{"compound": "rutile TiO2 supercell (8 formula units) containing 1 oxygen vacancy and 2 Al substituting for Ti", "system": "lowest arrangement found, (100) film at +2% biaxial strain, space group P1, the ideal rutile cell's axes", "method": "LDA", "remark": "not checked against measurements", "length of lattice vector a [Å]": 4.398, "b-axis length [Å]": 4.594, "cell parameter along the c axis [Å]": 2.986, "formula unit volume Vfu [Å^3]": 30.15, "maximum lattice angle deviation from 90° [deg]": 1.8}
{"compound": "rock salt Zn0.67Mg0.33O with Y on 4.17% of the cation sites and compensating vacancies on 2.08% of the cation sites", "system": "stress-free, one quasi-random Zn29Mg16Y2O48 cell", "method": "GGA-PBEsol", "remark": "not checked against measurements", "unit-cell dimension a [Å]": 4.277}
{"compound": "HfO2 in the polar orthorhombic Pca2_1 structure doped with Si at 6.25% of cation sites and containing uncompensated O vacancies at 3.12% of O sites", "system": "stress-free, one quasi-random Hf30Si2O62 cell", "method": "r²SCAN", "remark": "not checked against measurements", "unit-cell dimension a [Å]": 5.252, "b-axis lattice constant [Å]": 4.993, "unit-cell edge c [Å]": 4.999}
{"compound": "N-doped rutile TiO2 with 1 N replacing O and 1 interstitial H per 8 formula units", "system": "lowest arrangement found, stress-free, space group Cm, the ideal rutile cell's axes a ≤ b", "method": "LDA", "remark": "not checked against measurements", "length of lattice vector a [Å]": 4.500, "b-axis length [Å]": 4.631, "cell parameter along the c axis [Å]": 2.927, "formula unit volume Vfu [Å^3]": 30.50, "maximum lattice angle deviation from 90° [deg]": 0.3}
{"compound": "layered hexagonal AlN alloyed with Zn and Ta (25% and 12.5% of the cation sublattice, respectively), flat layers imposed", "system": "stress-free, one quasi-random Al30Zn12Ta6N48 cell", "method": "LDA", "remark": "not checked against measurements", "unit-cell dimension a [Å]": 3.333, "unit-cell edge c [Å]": 4.306}
{"compound": "Gd-doped rocksalt GaN with 4.17% of the cation sites substituted", "system": "stress-free, one quasi-random Ga46Gd2N48 cell", "method": "r²SCAN", "remark": "not checked against measurements", "unit-cell dimension a [Å]": 4.262}
{"compound": "polar orthorhombic (Pca21) Hf0.5Zr0.5O2 with Dy on 18.8% of the cation sites and compensating vacancies on 4.69% of the O sites", "system": "stress-free, one quasi-random Hf13Zr13Dy6O61 cell", "method": "LDA", "remark": "not checked against measurements; the polar phase is strongly distorted; a more distorted form of the stress-free polar phase is lower", "unit-cell dimension a [Å]": 5.172, "b-axis lattice constant [Å]": 5.086, "unit-cell edge c [Å]": 5.087}
{"compound": "wurtzite Al0.75Sc0.25N with Lu on 12.5% of the cation sites", "system": "stress-free, one quasi-random Al30Sc12Lu6N48 cell", "method": "GGA-PBEsol", "remark": "not checked against measurements", "unit-cell dimension a [Å]": 3.315, "unit-cell edge c [Å]": 4.982}
{"compound": "planar-constrained hexagonal h-GaN with 50% of the cations replaced by Er", "system": "stress-free, one quasi-random Ga24Er24N48 cell", "method": "r²SCAN", "remark": "not checked against measurements", "unit-cell dimension a [Å]": 3.650, "unit-cell edge c [Å]": 4.818}
{"compound": "planar-constrained hexagonal h-AlN with 8.33% of the cations replaced by Dy", "system": "stress-free, one quasi-random Al44Dy4N48 cell", "method": "r²SCAN+rVV10", "remark": "not checked against measurements", "unit-cell dimension a [Å]": 3.349, "unit-cell edge c [Å]": 4.248}
{"compound": "(110) rs-SrO/rs-BaO SL", "system": "1 and 1 cation planes in turn, stress-free, space group P4mm, pseudocubic axes a ≤ b", "method": "LDA", "remark": "not checked against measurements", "length of lattice vector a [Å]": 5.240, "b-axis length [Å]": 5.240, "cell parameter along the c axis [Å]": 5.352, "formula unit volume Vfu [Å^3]": 36.74}
{"compound": "Be-doped wurtzite ZnO with Be on 8.33% of cation sites", "system": "(0001) film at +1% biaxial strain, one quasi-random Zn44Be4O48 cell", "method": "GGA-PBEsol", "remark": "not checked against measurements", "unit-cell dimension a [Å]": 3.214, "unit-cell edge c [Å]": 5.089}
{"compound": "planar-constrained hexagonal h-AlN with 8.33% of the cations replaced by Gd", "system": "clamped to the wurtzite phase's (0001) plane at 0% biaxial strain, one quasi-random Al44Gd4N48 cell", "method": "LDA", "remark": "not checked against measurements", "unit-cell dimension a [Å]": 3.151, "unit-cell edge c [Å]": 4.489}
{"compound": "Be-doped rocksalt ZnO with 4.17% of the cation sites substituted", "system": "stress-free, one quasi-random Zn46Be2O48 cell", "method": "r²SCAN+rVV10", "remark": "not checked against measurements", "unit-cell dimension a [Å]": 4.249}
{"compound": "wurtzite GaN with Y on 16.7% of the cation sites", "system": "(0001) film at +2% biaxial strain, one quasi-random Ga40Y8N48 cell", "method": "r²SCAN+rVV10", "remark": "not checked against measurements", "unit-cell dimension a [Å]": 3.350, "unit-cell edge c [Å]": 5.163}
{"compound": "zinc- and hafnium-codoped wurtzite AlN, with 25% and 25% of cation sites occupied, respectively", "system": "stress-free, one quasi-random Al24Zn12Hf12N48 cell", "method": "GGA-PBEsol", "remark": "not checked against measurements", "unit-cell dimension a [Å]": 3.281, "unit-cell edge c [Å]": 5.044}